DFT results

Within GW (G₀W₀@r2SCAN), Li3BN2 (space group I41/amd) is found to have a computed electronic band gap of 5.59 eV.